Computed values

compound, space group, case, method, remark, result
InGaPAs, Pm, "neutral gallium vacancy (site 3 of 3), simulation box of 24 atoms", r2SCAN meta-GGA, -, average outward displacement of the defect's nearest neighbors -0.101 Å; largest host-atom relaxation distance 0.302 Å
W2Si, I4/mcm, "neutral W vacancy, 24-atom cell", r2SCAN meta-GGA, -, average outward displacement of the defect's nearest neighbors -0.028 Å; largest host-atom relaxation distance 0.186 Å
YFe₂GeP, I4mm, "neutral germanium-on-phosphorus antisite, simulation box of 25 atoms", r2SCAN meta-GGA, -, average outward displacement of the defect's nearest neighbors 0.078 Å; largest host-atom relaxation distance 0.079 Å
WMo₂S₆, Cm, "neutral sulfur vacancy (site 2 of 4), simulation box of 36 atoms", r2SCAN+D3(BJ), -, average outward displacement of the defect's nearest neighbors -0.015 Å; largest host-atom relaxation distance 0.093 Å
Li₄RuH₆, R3̄c, "neutral lithium vacancy (6-fold site), simulation box of 44 atoms", r2SCAN meta-GGA, -, average outward displacement of the defect's nearest neighbors 0.117 Å
Al5P4As, Cm, "neutral Al vacancy (site 1 of 5), 50-atom cell", r2SCAN meta-GGA, "doubtful: the run may have ended in a false, metastable or unconverged electronic or spin state", average outward displacement of the defect's nearest neighbors -0.164 Å; largest host-atom relaxation distance 0.411 Å
PdF₅, C2/c, "neutral palladium vacancy, simulation box of 36 atoms", r2SCAN+D3(BJ), -, average outward displacement of the defect's nearest neighbors -0.177 Å; largest host-atom relaxation distance 0.791 Å
La₂PdAgGe₂, P6̄m2, "neutral lanthanum vacancy, simulation box of 24 atoms", r2SCAN meta-GGA, -, average outward displacement of the defect's nearest neighbors -0.011 Å; largest host-atom relaxation distance 0.143 Å